Computed values

Tm-doped monoclinic ZrO2 (P21/c) with Tm on 18.8% of cation sites and charge-compensating vacancies on 4.69% of O sites, σ = 0, single SQS configuration, Zr26Tm6O61 by r2SCAN+rVV10 (remark: the monoclinic phase is strongly distorted) -> mean Born effective charge of Tm 3.86 e, mean Born effective charge of Zr 5.20 e, mean Born effective charge of O -2.60 e